crystal; space group; case; method; remark; mean electron effective mass [m_e]; experiment
Sn2PtSSe5; Cm; -; PBE; -; 0.51; -
V2LuYO8; I-4, #82; -; PBE+U; doubtful; 3.02; -
Mo2WS2Se4; Cm, #8; -; optB88-vdW; doubtful; 0.58; -
beta-indium monoselenide; -; two-dimensional crystal, layer count 2; PBE+D3(BJ); -; 0.16; -
rhombohedral boron nitride; -; -; LDA; -; 0.49; -
AlGaPSb; R3m, #160; -; PBEsol; doubtful: the gap is so narrow that the bands may be inverted; 0.13; -
Sr4BaO5; Immm, #71; -; PBEsol; doubtful; 0.51; -
TiSnSi2O8; Pm; -; PBEsol; -; 0.94; -
Rh4CdZnO8; F-43m, #216; -; PBEsol; -; 0.91; -
GaScO3; C2/m, #12; -; PBE; -; 0.43; -
β-quartz silica; -; -; PBE; -; 0.52; SiO2 (amorphous): electron mass = 0.5 m_e (film, tunnelling effective mass, thermally grown thin oxide, Fowler-Nordheim tunnelling)
Na4SeSO8; F222; -; WC; -; 0.71; -
GeSb2Se2Te2; R3m, #160; -; r2SCAN; doubtful; 0.13; -
GaAlLu6O12; R-3, #148; -; LDA; -; 0.47; -
TiSnSrBaO6; Pmm2, #25; -; PBE; -; 0.55; -
Sn3Au4Sc4Ge; P-43m, #215; -; r2SCAN; doubtful: the gap is so narrow that the bands may be inverted; 0.55; -
SnGeSSe; Pmc21, #26; -; PBE; -; 0.18; -
ZrSnF6; P2/c, #13; -; rev-vdW-DF2; -; 1.40; -
In2SeS; R3m, #160; -; LDA; -; 0.09; -
BaSrZrTiO6; F-43m; -; r2SCAN; -; 0.65; -
GaAlLa2O6; C2/m, #12; -; PBEsol; -; 0.69; -
SiGe3N4O2; P1; -; r2SCAN; -; 0.37; -
MoWO6; Pmn21, #31; two-dimensional crystal, layer count 2; PBE; -; 0.51; -
Sc2Zn2InGaO8; Cm; -; PBEsol; -; 0.26; -
magnesium metasilicate (MgSiO3); C2/m, #12; -; revPBE; -; 0.44; -
Sc2Ge2S5; P-3m1; -; LDA; -; 0.35; -
AgKSiO3; C2/c, #15; -; r2SCAN; -; 0.43; -
GaSc2InO6; R3, #146; -; PBEsol; -; 0.43; -
Al3AsP2O12; C2, #5; -; PBE; -; 0.85; -
ZnSnSSe; R3m, #160; -; rVV10; doubtful; 0.39; -
BiSbSeTe2; R3m; sheet, 3 layers; PBE+D3(BJ); doubtful: the gap is so narrow that the bands may be inverted; 0.08; -
In3Y5O12; P1, #1; -; r2SCAN; -; 0.42; -